Si(110) covered with hydrogen except at the reacting site, band of the antisymmetric C-H stretch of CH3 bonded to Si (2 modes per cell) at the reacting site after the step SiH3CH3(g) → SiH2CH3* + H* (at two bonded surface atoms (bare Ge and bare Ge)), slab model with a cell area of 1.3 nm² by GGA-PBEsol (remark: not checked against measurements; the product may have lower forms) -> infrared intensity (per cell, field normal to the surface) 0.8 km/mol
Cl transfer from adsorbed SiCl$_{3}$N(C(CH$_{3}$)(NCH(CH$_{3}$)$_{2}$))(CH(CH$_{3}$)$_{2}$) to the Co/Si-terminated CoSi$_{2}$(110) surface (forming SiCl$_{2}$N(C(CH$_{3}$)(NCH(CH$_{3}$)$_{2}$))(CH(CH$_{3}$)$_{2}$)* and Cl*) by rev-vdW-DF2 -> Si-Cl distance in the transition state (breaking bond) 2.31 Å, magnitude of the transition state's imaginary frequency (rigid slab) 1 cm-1, net Bader charge on the adsorbate in the transition state -0.39 e, zero-point correction to the forward barrier -0.03 eV
HfO$_{2}$ (hafnium oxide) (space group Pca2$_{1}$), complex of an O vacancy defect and C substituting for O, charge +3, spin 1/2, on the O site with 3 Hf at a mean 2.10 Å and the O site with 4 Hf at a mean 2.18 Å, about C1 symmetry, nucleus: O with 3 Hf at 2.03 to 2.14 Å, 2.66 Å from the atom with the most spin by HSE (remark: the electron may be partly the host's own) -> principal ¹⁷O hyperfine value (smallest in size) -10.7 MHz, principal ¹⁷O hyperfine value (middle in size) -10.9 MHz, principal ¹⁷O hyperfine value (largest in size) -26.8 MHz, core-polarization part of the isotropic ¹⁷O hyperfine coupling 3.94 MHz
bixbyite In$_{2}$O$_{3}$, complex of Ga substituting for In and C substituting for O, most favourable atomic arrangement for each defect charge by HSE (remark: not checked against measurements) -> lowest principal value of the elastic dipole (positive if it expands the crystal) (charge +4, Fermi level at the valence band top) 12.9 eV, middle principal value of the elastic dipole (positive if it expands the crystal) (charge +4, Fermi level at the valence band top) 16.7 eV, highest principal value of the elastic dipole (positive if it expands the crystal) (charge +4, Fermi level at the valence band top) 26.6 eV
Mn at the Σ11 (332)[1-10] symmetric tilt grain boundary in bcc Mo, substituting for Mo, 1.07 solute atoms per nm² by GGA-PBEsol (remark: the functionals differ on the solute's moment) -> magnetic moment of the Mn solute 0.37 μB
amorphous multicomponent oxide with In, Ga and Zn cations in a mole ratio of 1:1:4, O atom (bonded to 1 Ga and 2 Zn; 2.89 Å from the defect) (the lower in coupling of 2 such) at interstitial H (charge -1; as H on metal; nearest metals Zn at 1.6 Å, Ga at 2.2 Å, Ga at 2.6 Å, Ga at 3.0 Å and Zn at 3.1 Å) by HSE06 on r2SCAN geometries (remark: such values missed their lab check; a learned potential made the glass; usually not the lowest form at this charge; includes a lasting rearrangement of the glass) -> quadrupole coupling C_Q of ¹⁷O 4.80 MHz
short-circuited CoAl/KNbO$_{3}$/CoAl (001) heterostructure with Co-terminated CoAl and with KNbO$_{3}$ in the tetragonal P4mm phase, 16 cation planes thick, NbO$_{2}$ bottom and KO top terminations, CoAl electrodes in the CsCl structure coherently strained to the film, atomically sharp monodomain model, upward polarization (toward the top interface) by r2SCAN+rVV10 (remark: not checked against measurements) -> out-of-plane strain in the film's middle (relative to the bulk at the same in-plane lattice) -0.6 %, mean out-of-plane polar cation-anion offset in the bulk 0.14 Å
monoclinic Ga$_{2}$O$_{3}$, complex of a Ga vacancy defect and Mg substituting for Ga, on the 4-fold O-coordinated Ga site (mean Ga–O 1.84 Å) and the 6-fold O-coordinated Ga site (mean Ga–O 2.00 Å), magnetic moment 1 μB in the +1 charge state and 2 μB in the 0 state, metastable configuration for charges +1 and 0 by DD-r2SCAN (remark: the same atoms are lower as another defect; may be a broken-symmetry spin state; one charge is never the lowest (negative U); the pair isn't bound at some charges) -> mass-weighted displacement ΔQ between the charge states (+1/0) 2.46 amu^½ Å, largest displacement of an atom between the charge states (+1/0) 0.14 Å
S substituting for Ti at the coincidence interface of C54 TiSi2(001) with N-terminated wurtzite AlN(000-1), one solute atom per 0.79 nm², matched at 4:9 surface cells, rotated by 0.1°, AlN strained by 2.5% and 1.9%, with a the shortest axis and c the longest by RPBE (remark: not checked against measurements; an idealized interface, with no sites tried inside the AlN; the solute relaxes over 1 Å off that site) -> segregation energy from a substitutional site in bulk TiSi2 (negative if bound) (most stable site) -2.26 eV
Ge(100)-(2×1), with one H on each dimer atom, band of the symmetric C-H stretch of CH3 bonded to C (one mode per cell) at the reacting site after the step Ge-H* + Hf(NEtMe)4 → Ge-NEtMe* + HfH(NEtMe)3, 1.3 nm² cell by GGA-PBEsol (remark: the product may have lower forms) -> harmonic wavenumber 2950 cm-1
AlSb (space group F-43m), cleavage on the (110) plane, cut between atomic planes 2.18 Å apart, with Al and Sb outermost on both sides by r²SCAN -> rigid separation energy (at a rigid opening of 1.05 Å) 1.085 J/m², rigid separation energy (at a rigid opening of 1.4 Å) 1.449 J/m², rigid separation energy (at a rigid opening of 1.9 Å) 1.799 J/m², rigid separation energy (at a rigid opening of 2.6 Å) 2.026 J/m², rigid separation energy (at a rigid opening of 3.6 Å) 2.122 J/m², rigid separation energy (rigidly separated, far apart) 2.152 J/m²
SiHCl$_{3}$(ads) → SiCl$_{3}$(ads) + H(ads) on NbSi$_{2}$(10$\bar{1}$2) (Si termination, F precoverage 16.3 nm⁻²), periodic surface cell of 1.53 square nanometres by optB88-vdW//rev-vdW-DF2 (remark: the same calculation in rev-vdW-DF2 missed its lab check on clean surfaces' barriers; the surface itself rearranges; the layer has a lower arrangement that the search missed; the barrier may be too high, as the path starts above the reactants' lowest state; the layer rearranges into a higher form than its reference, and a lower one may exist; may include a further rebuilding of the surface) -> activation barrier from the adsorbed reactant 3.57 eV
amorphous InGaZnO$_{4}$ with a low mass density of 5.24 g cm⁻³, H atom (neighbours Zn at 1.71 Å (which has 3 O), Zn at 1.73 Å (4 O); nearest O at 2.89 and 2.97 Å) at an O vacancy holding one H (charge 0; as H on metal; the missing O was bonded to 2 In and 2 Zn; nearest metals Zn at 1.8 Å, Zn at 2.0 Å, Ga at 3.3 Å, In at 3.3 Å and In at 3.4 Å) by HSE06 on r2SCAN geometries (remark: not checked against measurements; a learned potential made the glass; it may ionize in a larger cell; this form is never the stable one in HSE06) -> isotropic ¹H hyperfine coupling 11.4 MHz, principal ¹H hyperfine value (smallest in size) 10.0 MHz, principal ¹H hyperfine value (middle in size) 10.5 MHz, principal ¹H hyperfine value (largest in size) 13.7 MHz
amorphous gallium zinc oxide with an atomic Ga:Zn ratio of 1:2, Ga atom (with a share of the trapped electrons; neighbours O at 1.86, 1.93 and 2.00 Å; nearest metal Zn at 2.60 Å; 1.72 Å from the defect) at an O vacancy (charge 0; the missing O was bonded to 1 Ga and 3 Zn; nearest metals Zn at 1.5 Å, Ga at 1.7 Å, Zn at 2.2 Å, Zn at 2.2 Å and Zn at 3.3 Å) by r²SCAN (remark: such values missed their lab check; a learned potential made the glass) -> quadrupole coupling C_Q of ⁷¹Ga 22.5 MHz, field-gradient asymmetry η 0.42
monoclinic ZrO2 (space group P21/c), Nb on Zr's site next to interstitial F, charge -2, spin 1, about C1 symmetry, nucleus: Zr with 7 O at 2.08 to 2.25 Å, 3.51 Å from the atom with the most spin by r2SCAN on HSE06 geometries (remark: not checked against measurements) -> quadrupole coupling eQVzz/h of ⁹¹Zr -17.4 MHz
Ge (Fd-3m) with Be on 3.12% of the Ge sites (1.4×10²¹ cm⁻³), periodic array of neutral dopants, at the undoped r2SCAN lattice, no spin-orbit coupling, conduction band edge taken at L by HSE06 on r2SCAN geometries (remark: this method missed its lab check) -> rise of the absorption edge (undoped host with as many holes in jellium) 1.225 eV, optical effective mass (undoped host with as many holes in jellium) 0.357 m_e, unscreened plasma energy (undoped host with as many holes in jellium) 3.25 eV
transition state of the gas-phase ligand exchange BBr3 + Al(N(CH3)2)3 → BBr2N(CH3)2 + Al(N(CH3)2)2Br, 2-step reaction in the singlet state, step 2 by ωB97X-D3(BJ) -> Al-Br distance (bond that the reaction forms) 2.36 Å, Al-Br Mayer bond order (bond that the reaction forms) 0.83
β-Si3N4(0001) with 6.0 NH2 and 6.0 NH per nm², reaction N-AlEt2* + N2H4 → N-AlEt(NHNH2)* + C2H6 (co-reactant's ligand exchange; following N-H* + AlEt3 → N-AlEt2* + C2H6; the grafted Al is bonded to one N and two NH2 of the surface), 1.50 nm² cell by rev-vdW-DF2//r2SCAN+rVV10 (remark: not checked against measurements) -> adsorption energy before reaction (negative if bound) -0.49 eV, reaction energy (from the separated reactants to the separated products) -0.91 eV, reaction energy (from the separated reactants to the separated products, at the best site found) -1.47 eV, reaction energy (from the separated reactants to the adsorbed products, before desorption) -1.14 eV, desorption energy of the gaseous product 0.23 eV
atomic Si adsorbed on Si-terminated tetragonal MoSi2(112) precovered with 14.5 O per nm², periodic surface cell of 1.24 square nanometres by r2SCAN+rVV10//rev-vdW-DF2 (remark: the same calculation in rev-vdW-DF2 missed its lab check on clean surfaces; the surface itself rearranges; the layer rearranges into a higher form than its reference, and a lower one may exist; the layer has a lower arrangement that the search missed; may include a further rebuilding of the surface) -> formation energy (against SiH4(g) and H2(g)) 0.84 eV, change in adsorption energy from the clean surface (positive if weaker) 0.91 eV
Al(iPr-amd)(C2H5)2 adsorbed on Al/Cu-terminated η2-CuAl(001) (axes b < c < a), iPr-amd: N,N'-diisopropylacetamidinate by detailed balance with unit sticking on optB88-vdW//rev-vdW-DF2 (remark: the same calculation in rev-vdW-DF2 missed its lab check on binding energies; some starts fell apart, so it may be short-lived) -> log10 of the desorption rate constant in s⁻¹ (200 °C) 6.9, log10 of the desorption rate constant in s⁻¹ (300 °C) 9.6, log10 of the desorption rate constant in s⁻¹ (400 °C) 11.5
aqueous HO$_{2}$⁻ oxidation of Si–H in SiH(NH$_{2}$)$_{2}$-H, a hydrogen-rich nitride or polysilazane cluster model, 3 additional explicit water molecules, 1 M etchant, stepwise oxidation by r2SCAN-D4/SMD//B3LYP-D4 (remark: this method missed its lab check; the change with temperature is unreliable; probably overstates the barrier, as another protonated group would leave first) -> log10 of the Eyring rate per bond in s⁻¹ (80 °C, 1 mol/L of etchant) 3.8
gas-phase reaction SiClF(CH$_{3}$)$_{2}$ + HF → SiClF$_{2}$CH$_{3}$ + CH$_{4}$ by ωB97X-D3(BJ) -> activation entropy at 298 K and 1 bar (from separated reactants, singlet path) -149.0 J/(mol K), zero-point contribution to the activation enthalpy (from separated reactants, singlet path) 0.3 kJ/mol
N$_{2}$H$_{4}$* + F* → NH$_{2}$NH* + HF* over Rh(111) at an F precoverage of 9.9 per nm², periodic surface cell of 1.01 square nanometres by optB88-vdW//rev-vdW-DF2 (remark: the same calculation in rev-vdW-DF2 missed its lab check on clean surfaces' barriers; it binds differently on the clean surface) -> energy of the transition state less that on the clean surface, both relative to the gas -0.83 eV
insertion reaction GeH$_{4}$ + SiHCl → GeH$_{3}$SiH$_{2}$Cl in the gas phase by ωB97X-D3(BJ) -> reaction entropy at 298 K and 1 bar -136.3 J/(mol K), zero-point contribution to the reaction enthalpy 12.6 kJ/mol
second transition state for Hf–O bond cleavage in Hf(OH)$_{3}$-OHf(OH)$_{3}$ (HfO$_{2}$ cluster model) by HF in aqueous solution, 2 further explicit waters, etchant at 1 mol/L, a path on which the metal first binds the new group; at this point: Hf-O breaks by B3LYP-D4/C-PCM -> Hf-O distance (bond to the leaving group) 3.401 Å, magnitude of the imaginary frequency 112 cm-1
amorphous multicomponent oxide with In, Ga and Zn cations in a mole ratio of 2:1:3, Zn atom (bonded to 4 O; 3.20 Å from the defect) at two interstitial H from a split H2 (charge 0; as one H on metal and a hydroxyl; the metals nearest to either H are Zn at 1.7 Å, Zn at 1.8 Å, Zn at 2.2 Å, In at 2.6 Å and In at 2.8 Å) by LAK on r2SCAN geometries (remark: such values missed their lab check; a learned potential made the glass) -> quadrupole coupling C_Q of ⁶⁷Zn 18.6 MHz
interstitial H near the interface of SiO2 on GaN(1-100), 4.6 Å into the amorphous SiO2 from interface 1, bonded to 1 O at charge +1, bonded to 1 Si at charge -1 by HISS (remark: one site in one model; its depth differs with its charge; the same calculation in HSE06 missed its lab check) -> effective correlation energy U (charge 0) -1.64 eV
La_Al at the 180° (10$\bar{1}$0) domain wall in wurtzite AlN, inversion domain boundary of zigzag IDB* type, charge state 0, wall area per defect 185 Å², wall advancing as a flat plane by r2SCAN on r2SCAN+rVV10 geometries (remark: not checked against measurements; the path didn't fully converge) -> barrier for the wall to step through the defect (easier direction) 6.005 eV, barrier for the wall to step through the defect (harder direction) 6.110 eV, highest overall climb for the wall to pass the defect (easier direction) 6.162 eV, highest overall climb for the wall to pass the defect (harder direction) 6.234 eV
gaseous BMe(OtBu), name: (tert-butoxo)(methyl)boron by binary-encounter-Bethe (BEB) theory on G0W0 levels//ωB97X-D3(BJ) (remark: not checked against measurements) -> electron-impact ionization rate coefficient (Maxwellian electrons, kT = 2 eV) 5.6e-16 m³/s, electron-impact ionization rate coefficient (Maxwellian electrons, kT = 3 eV) 3.7e-15 m³/s, electron-impact ionization rate coefficient (Maxwellian electrons, kT = 5 eV) 2.3e-14 m³/s, electron-impact ionization rate coefficient (Maxwellian electrons, kT = 10 eV) 1.2e-13 m³/s
beta-SiC, Zn substituting for Si, 3C polytype, charge -1, spin 1/2, about C3v symmetry, nucleus: C with 4 Si at 1.87 to 1.90 Å, 6.35 Å from the atom with the most spin, mean of 3 alike by PBEsol on HSE06 geometries -> isotropic ¹³C hyperfine coupling a 3.86 MHz, axial ¹³C hyperfine coupling b (A∥ = a + 2b) 1.60 MHz, net spin on the atom (in its Voronoi cell) 0.015 electrons
Pd$_{2}$Si (palladium silicide) (space group P$\bar{6}$2m), neutral Pd vacancy defect, Δμ$_{i}$ ≤ 0 and vacancy E$_{f}$ ≥ 0 as the only bounds on the rich limits, no limits from other compounds by r²SCAN (remark: not checked against measurements) -> formation energy (Pd-rich) 1.58 eV, formation energy (Si-rich) 0.54 eV
ordered Hf$_{0.5}$Zr$_{0.5}$O$_{2}$ (space group Pc), Rh substituting for Hf, polar orthorhombic phase, Hf and Zr in alternate (001) planes, charge +1, spin 1, about C1 symmetry, nucleus: O with 1 Rh at 2.04 Å, 2 Zr at 2.14 to 2.27 Å and 1 Hf at 2.40 Å, 2.04 Å from the atom with the most spin by DD-PBE0 on HSE06 geometries -> isotropic ¹⁷O hyperfine coupling a -8.44 MHz, axial ¹⁷O hyperfine coupling b (A∥ = a + 2b) -7.12 MHz, quadrupole coupling eQVzz/h of ¹⁷O -5.06 MHz, net spin on the atom (in its Voronoi cell) 0.079 electrons